Computed values

| formula | symmetry | theory | cell volume per atom [Å³/atom] |
|---|---|---|---|
| HfTiO4 | P21/m | MACE-MPA-0 (machine-learned potential) | 11.0 |